{"formula": "Ca2ScS3", "sg": "P-3m1", "xc": "r²SCAN", "mean Bader basin volume (Ca) [Å³]": 12.9, "mean Bader basin volume (Sc) [Å³]": 11.3, "mean Bader basin volume (S) [Å³]": 29.4}
{"formula": "YMg3Al8", "sg": "P3m1, No. 156", "xc": "r²SCAN", "mean Bader basin volume (Y) [Å³]": 16.9, "mean Bader basin volume (Mg) [Å³]": 7.2, "mean Bader basin volume (Al) [Å³]": 23.4}
{"formula": "CsMgPuTe3", "sg": "Cmcm, No. 63", "xc": "r2SCAN+rVV10", "mean Bader basin volume (Cs) [Å³]": 40.3, "mean Bader basin volume (Mg) [Å³]": 7.2, "mean Bader basin volume (Pu) [Å³]": 23.4, "mean Bader basin volume (Te) [Å³]": 53.0}
{"formula": "Li4Mg2HgTl", "sg": "P-4m2", "xc": "r²SCAN", "mean Bader basin volume (Li) [Å³]": 4.1, "mean Bader basin volume (Mg) [Å³]": 10.7, "mean Bader basin volume (Hg) [Å³]": 55.7, "mean Bader basin volume (Tl) [Å³]": 58.0}
{"formula": "Fe5Sn7", "sg": "I4mm", "xc": "r²SCAN", "mean Bader basin volume (Fe) [Å³]": 13.4, "mean Bader basin volume (Sn) [Å³]": 23.9}
{"formula": "PdTi3S6", "sg": "R-3, No. 148", "xc": "r²SCAN", "mean Bader basin volume (Pd) [Å³]": 15.7, "mean Bader basin volume (Ti) [Å³]": 8.9, "mean Bader basin volume (S) [Å³]": 23.1}
{"formula": "KF2", "sg": "C2, No. 5", "xc": "r²SCAN", "mean Bader basin volume (K) [Å³]": 19.1, "mean Bader basin volume (F) [Å³]": 16.5}
{"formula": "AgHgAt2", "sg": "P-1", "xc": "r2SCAN+rVV10", "mean Bader basin volume (Ag) [Å³]": 22.4, "mean Bader basin volume (Hg) [Å³]": 29.4, "mean Bader basin volume (At) [Å³]": 45.6}
{"formula": "Ti12NiGa3", "sg": "Pmmm, No. 47", "xc": "r²SCAN", "mean Bader basin volume (Ti) [Å³]": 13.5, "mean Bader basin volume (Ni) [Å³]": 21.8, "mean Bader basin volume (Ga) [Å³]": 23.0}
{"formula": "La2Pd4AgSi3", "sg": "P-4m2, No. 115", "xc": "r²SCAN", "mean Bader basin volume (La) [Å³]": 21.1, "mean Bader basin volume (Pd) [Å³]": 20.4, "mean Bader basin volume (Ag) [Å³]": 18.0, "mean Bader basin volume (Si) [Å³]": 16.2}
{"formula": "BiCrIrO6", "sg": "P4_2nm, No. 102", "xc": "r2SCAN+U", "mean Bader basin volume (Bi) [Å³]": 13.4, "mean Bader basin volume (Cr) [Å³]": 7.8, "mean Bader basin volume (Ir) [Å³]": 11.9, "mean Bader basin volume (O) [Å³]": 11.8}
{"formula": "NaCdInBr4", "sg": "P2_1/m, No. 11", "xc": "r2SCAN+rVV10", "mean Bader basin volume (Na) [Å³]": 10.5, "mean Bader basin volume (Cd) [Å³]": 19.9, "mean Bader basin volume (In) [Å³]": 30.9, "mean Bader basin volume (Br) [Å³]": 39.8}
{"formula": "LaAg2Sn", "sg": "P6_3/mmc, No. 194", "xc": "r²SCAN", "mean Bader basin volume (La) [Å³]": 22.8, "mean Bader basin volume (Ag) [Å³]": 22.6, "mean Bader basin volume (Sn) [Å³]": 28.6}
{"formula": "C16H16FN3O4", "sg": "P-1", "xc": "r2SCAN+rVV10", "mean Bader basin volume (C) [Å³]": 9.1, "mean Bader basin volume (H) [Å³]": 5.5, "mean Bader basin volume (O) [Å³]": 15.5, "mean Bader basin volume (N) [Å³]": 15.3, "mean Bader basin volume (F) [Å³]": 15.6}
{"formula": "C13H12N2O2", "sg": "Cc, No. 9", "xc": "r2SCAN+rVV10", "mean Bader basin volume (C) [Å³]": 10.1, "mean Bader basin volume (H) [Å³]": 6.2, "mean Bader basin volume (O) [Å³]": 18.4, "mean Bader basin volume (N) [Å³]": 12.5}
{"formula": "MnTeSe4", "sg": "C2/m, No. 12", "xc": "r2SCAN+rVV10", "mean Bader basin volume (Mn) [Å³]": 10.8, "mean Bader basin volume (Te) [Å³]": 21.5, "mean Bader basin volume (Se) [Å³]": 28.3}